Calculated properties

indium gallium oxide (amorphous, 1 In per 2 Ga), In atom (bonded to 7 O at 2.16 to 2.32 Å), defect-free, quenched sample 6 | r2SCAN with semicore states (remark: such values missed their lab check, which had only other elements; a learned potential made the glass) | C_Q(¹¹⁵In): -67 MHz
gaseous La(NH2)(NEtMe)2, name: amidobis(ethylmethylamido)lanthanum | binary-encounter-Bethe (BEB) theory on Hartree-Fock orbitals with an ωB97M-V threshold (remark: not checked against measurements) | electron-impact TICS at 50 eV: 27.6 Å² | electron-impact TICS at 70 eV: 29.3 Å² | electron-impact TICS at 100 eV: 28.5 Å² | electron-impact TICS at 200 eV: 22.6 Å² | electron-impact TICS at 500 eV: 13.2 Å² | electron-impact TICS at 1000 eV: 8.00 Å²
otherwise hydrogen-covered InN(0001) surface, reaction SiH2(g) + NH2* → NH(SiH3)* (insertion in a surface bond) at a surface In atom, H on three top atoms in four, a neighbouring In bears H, 1.30 nm² cell | r2SCAN+rVV10 (remark: the surface rearranged as it relaxed) | ΔZPE‡ (transition state minus adsorbed state): -0.24 eV
the product complex of the gas-phase ligand exchange InH2Cl + AlH3 → InH3 + AlH2Cl, singlet | PW6B95-D3(BJ)//ωB97X-D3(BJ) (remark: not checked against measurements) | ΔH_298 with respect to the isolated reactants: -147.4 kJ/mol
transition state of the gas-phase ligand exchange Hf(N(CH3)2)3Cp + BH3 → HfH(N(CH3)2)2Cp + BH2N(CH3)2, singlet path, step 2 of 2 | ωB97X-D3(BJ) | separation of the boron and nitrogen atoms between which the reaction forms a bond: 1.51 Å | Mayer bond order of the new B–N bond made by the reaction: 0.99
amorphous indium gallium zinc oxide with an atomic ratio of In:Ga:Zn = 1:1:4, Zn atom (neighbours O at 1.95, 1.96 and 1.98 Å; nearest metal Zn at 2.72 Å; 1.78 Å from the defect) with the most spin in its sphere at an O vacancy (charge +1; the missing O was bonded to 4 Zn; nearest metals Zn at 1.8 Å, Zn at 2.1 Å, Zn at 3.1 Å, Zn at 3.2 Å and In at 3.4 Å) | HSE06 on r2SCAN geometries (remark: a learned potential made the glass; it may ionize in a larger cell; this form is never the stable one in HSE06) | N_s↑ − N_s↓ in the atom's PAW sphere: 0.067 electrons | on-site p spin magnetisation within the PAW radius: 0.053 electrons | net spin of d character in the atom's projector augmented-wave sphere: 0.006 electrons
the aqueous cleavage of the Sc-O bond of Sc(OH)F(H2O)-OSc(OH)2(H2O) (a cluster model of Sc2O3) by H2O2 (keeping its O-O bond), 3 further explicit waters, etchant at 1 mol/L, a path on which the metal first binds the new group | ωB97M-V/SMD//B3LYP-D4 (remark: this method missed its lab check; in ωB97M-V/SMD it lies below a neighboring minimum, so is no barrier from that side; includes the metal's uptake of water; the metal may hold too few waters; forms with a further bridge, which can be much lower, were left out) | TS2 free energy referenced to the free reactants (H-transfer step, T = 25 °C): -91.1 kJ/mol
amorphous In2O3, In atom (with a share of the trapped electrons; neighbours O at 2.13, 2.23, 2.27 and 2.31 Å; nearest metal In at 2.85 Å; 1.89 Å from the defect) at an O vacancy holding one H (charge -1; as H on metal; the missing O was bonded to 3 In; nearest metals In at 1.7 Å, In at 1.9 Å, In at 2.2 Å, In at 3.3 Å and In at 3.7 Å) | LAK on r2SCAN geometries (remark: such values missed their lab check, which had only other elements; a learned potential made the glass; the structure isn't a minimum in HSE06; it may ionize in a larger cell; metals trap two of the electrons, and in HSE06 such forms are almost never as stable as charge +1) | C_Q(¹¹⁵In): 215 MHz | asymmetry parameter η of the electric field gradient tensor: 0.71
amorphous Si2N2O terminated with 1.7 NH2, 3.4 OH and 3.4 NH per nm², F atom (bonded to C; one of 6 alike) of intact adsorbed hexafluoroacetylacetone (enol), coverage 0.85 per nm² | r2SCAN on r2SCAN+rVV10 geometries (remark: one small patch, and a learned potential made the glass; the surface is metastable, as it has a lower form; at best metastable, as a reacted form is lower) | ground-state q_Bader(F): -0.66 e | final-state partial charge on F from Bader analysis, including the charge of the core hole: 0.07 e | Bader electron gain ΔN of the adsorbate in response to core ionization (overestimates the transferred charge): 0.11 | range (max − min) of F 1s shifts over like atoms in the initial-state approximation: 0.22 eV
amorphous Ga-Zn oxide (Ga:Zn = 2:1), Ga atom (bonded to 4 O at 1.82 to 1.86 Å), defect-free, quenched sample 6 | LAK on r2SCAN geometries (remark: such values missed their lab check; a learned potential made the glass; the sign means little, as η is near 1) | quadrupole interaction constant C_Q of the ⁷¹Ga nucleus: 12.7 MHz
an extra Ga atom in amorphous La2Si2O7, charge 0, mean over cells' lowest sites | PBEsol on r2SCAN geometries (remark: not checked against measurements; a learned potential made the glass) | E_sol vs. bulk Ga: 1.87 eV | solution energy (atomic Ga reference): -1.19 eV
orthorhombic MoN (space group Pnma, #62), Nb dissolved, rich limits set by the pure elements or spontaneous vacancies, ignoring other compounds | PBEsol on r2SCAN geometries (remark: not checked against measurements; the perfect host can distort, which makes this less sure; this route is in doubt) | Q_int (equilibrium, Mo-rich, from the most stable site): 10.96 eV | Q_int (equilibrium, N-rich, from the most stable site): 12.03 eV